DFT results

We ran EV93 on SnGeIn4Se8 [R3m] and found that its density of states within about 0.4 eV of the Fermi level is 0.232 states/eV per atom.

When orthorhombic Mg6Ba2Si2Ge [Amm2, no. 38] is calculated with LDA, the density of states within about 0.4 eV of the Fermi level is 0.395 states/eV per atom.

We ran r2SCAN on a Mn substitutional on Zr in monoclinic ZrSi2 [C2/c, no. 15] (substituted fraction x = 1/10) and found that its density of states within about 0.4 eV of the Fermi level is 0.226 states/eV per atom, its spin polarisation near the Fermi level is 6.14 %, its net spin moment of the cell is 3.99 μB and its largest spin moment on one atom is 3.666 μB.

We ran AM05 on Ru substituting for Ir in Ti5TaIr2 [P-4m2] (1 in 8) and found that its density of states within about 0.4 eV of the Fermi level is 1.201 states/eV per atom.

When orthorhombic Cu3BaO4 [Cmmm, no. 65] is calculated with PBEsol (remark: doubtful: the moment doesn't fit the electron count, so bands are partly filled on this k-mesh), the density of states within about 0.4 eV of the Fermi level is 0.337 states/eV per atom, the spin polarisation near the Fermi level is 4.13 % and the largest spin moment on one atom is 0.179 μB.

When orthorhombic Cu2Cr4CN [Pmm2, no. 25] is calculated with LDA (remark: doubtful: the average over energy may be far from the value at the Fermi level itself, and can even change the other way), the density of states within about 0.4 eV of the Fermi level is 0.853 states/eV per atom.

We ran r2SCAN+SOC on a neutral Hf vacancy (site 1 of 2) in rhombohedral Hf4BaS8 [R-3m, no. 166] (26-atom host supercell) (remark: doubtful) and found that its density of states within about 0.4 eV of the Fermi level is 0.360 states/eV per atom.

We ran PBEsol on Nb at a substitutional site in fcc Pt (3.7% Nb doping) and found that its density of states within about 0.4 eV of the Fermi level is 1.277 states/eV per atom.

When tetragonal SnZnAu2Sr [I-4m2, no. 119] is calculated with vdW-DF2, the density of states within about 0.4 eV of the Fermi level is 0.458 states/eV per atom.

We ran BEEF-vdW on a Cd substitutional on Zn in rhombohedral Ga5Zn3 [R-3m, no. 166] (substituted fraction x = 1/12) and found that its density of states within about 0.4 eV of the Fermi level is 0.379 states/eV per atom.

When a Pt substitutional on Al (next to 6 Al and 8 Ru) in tetragonal Al3Ru2 [I4/mmm, no. 139] (6.67% Pt doping) is calculated with HSE06, the density of states within about 0.4 eV of the Fermi level is 0.135 states/eV per atom.

We ran PBEsol on tetragonal Ni5ZrAs [P4/mmm, no. 123] and found that its density of states within about 0.4 eV of the Fermi level is 0.431 states/eV per atom.

We ran PBEsol on tetragonal Co2MgP2 [I4/mmm, no. 139] and found that its density of states within about 0.4 eV of the Fermi level is 0.556 states/eV per atom.

We ran r2SCAN on a Ge substitutional on Si (next to 5 Si, 4 V and 1 W) in tetragonal MoW2VSi8 [P4/mmm, no. 123] (substituted fraction x = 1/32) and found that its density of states within about 0.4 eV of the Fermi level is 0.217 states/eV per atom.

When cubic CrMoV2 [Fm-3m, no. 225] is calculated with HSE03, the density of states within about 0.4 eV of the Fermi level is 0.818 states/eV per atom.

When monoclinic In3Sc6CdMg2 [C2/m, no. 12] is calculated with HSE06, the density of states within about 0.4 eV of the Fermi level is 0.581 states/eV per atom, the shear modulus (Hill average) is 44.65 GPa, the Young's modulus (Hill average) is 109.3 GPa, the Poisson's ratio (Hill average) is 0.224, the longitudinal speed of sound in a polycrystal is 5.120 km/s and the transverse speed of sound in a polycrystal is 3.055 km/s.

We ran r2SCAN+D3(BJ)-ATM+SOC on a neutral Se-on-Sc antisite (site 2 of 3) in Sc5AsSe4 [Immm] (30-atom cell) and found that its density of states within about 0.4 eV of the Fermi level is 0.407 states/eV per atom.

When trigonal MoNb2CN2 [P3m1, no. 156] is calculated with WC, the density of states within about 0.4 eV of the Fermi level is 0.233 states/eV per atom.

We ran HSE06 on orthorhombic NbZr3C4 [Cmmm, no. 65] and found that its density of states within about 0.4 eV of the Fermi level is 0.181 states/eV per atom.

When orthorhombic RhTa3Zr5 [Imm2, no. 44] is calculated with r2SCAN, the density of states within about 0.4 eV of the Fermi level is 1.226 states/eV per atom and the energy of mixing from Zr8Rh and Ta8Rh in the I4/mmm structure is 111.5 meV/atom.

We ran PBEsol on Si substituting for Al in CoAlF6 [R-3] (1 in 4) and found that its density of states within about 0.4 eV of the Fermi level is 0.447 states/eV per atom, its spin polarisation near the Fermi level is -99.67 %, its net spin moment of the cell is 15 μB and its largest spin moment on one atom is 3.070 μB.

When a Co substitutional on Ni (next to 12 Ni) in cubic SnNi7 [Fm-3m, no. 225] (substituted fraction x = 1/28) is calculated with PBEsol, the density of states within about 0.4 eV of the Fermi level is 1.302 states/eV per atom, the spin polarisation near the Fermi level is -39.68 %, the net spin moment of the cell is 11.44 μB and the largest spin moment on one atom is 1.893 μB.

We ran MS0 on a Sc substitutional on Ca in tetragonal Rh2CaSrGe2 [P4mm, no. 99] (substituted fraction x = 1/4) and found that its density of states within about 0.4 eV of the Fermi level is 0.507 states/eV per atom.

We ran HSE06 on a neutral Mg vacancy in tetragonal RuMgAs [P4/nmm, no. 129] (24-atom host supercell) and found that its density of states within about 0.4 eV of the Fermi level is 0.330 states/eV per atom.

We ran HSE03 on a Bi substitutional on S in trigonal Sn3Ge2S2Se8 [P-3m1, no. 164] (substituted fraction x = 1/6) and found that its density of states within about 0.4 eV of the Fermi level is 0.321 states/eV per atom.

When a neutral Pt vacancy (next to 4 Ga and 8 Pt) in NbPt6Ga [P4/mmm] (32-atom cell) is calculated with r2SCAN+SOC, the density of states within about 0.4 eV of the Fermi level is 0.410 states/eV per atom.

We ran r2SCAN on a neutral vanadium antisite on the Sb site (next to 10 Ti) in monoclinic VTi10Sb5 [C2, no. 5] (32-atom host supercell) and found that its density of states within about 0.4 eV of the Fermi level is 0.933 states/eV per atom.

We ran HSE06 on a S substitutional on O in orthorhombic IrSc3O [Cmcm, no. 63] (substituted fraction x = 1/6) and found that its density of states within about 0.4 eV of the Fermi level is 0.512 states/eV per atom.

When tetragonal Sn4NbTi [I4/mcm, no. 140] is calculated with TM, the density of states within about 0.4 eV of the Fermi level is 0.658 states/eV per atom.

When Cl substituting for O in Cu3BiO4 [Pm-3n] (1 in 16) is calculated with PBEsol+D3(BJ), the density of states within about 0.4 eV of the Fermi level is 0.408 states/eV per atom.

We ran vdW-DF-C09 on monoclinic LaGe [P2_1/m, no. 11] and found that its density of states within about 0.4 eV of the Fermi level is 0.788 states/eV per atom.

We ran PBEsol on a neutral F vacancy (2-fold site) in monoclinic IrAg2BaF8 [P2/m, no. 10] (36-atom host supercell) and found that its density of states within about 0.4 eV of the Fermi level is 0.469 states/eV per atom, its spin polarisation near the Fermi level is -31.33 %, its net spin moment of the cell is 1.996 μB and its largest spin moment on one atom is 0.427 μB.